We ran r2SCAN on Sc$_{2}$ZrPt$_{9}$ (space group No. 123) and found that its CIE 1976 lightness is 81, its color coordinate a* is 1, its CIELAB b* is -3 and its C*$_{ab}$ is 4.